{"formula": "Ba2LuBiO6", "sg": "I4/m", "xc": "DFT (r2SCAN)", "magnetic moment [μB per atom]": 0.00}